PBE+D3(BJ) gives SrHF (F-43m) an energy relative to the composition-weighted average of SrF2 and SrH2 in their Fm-3m forms of 4.300 meV/atom.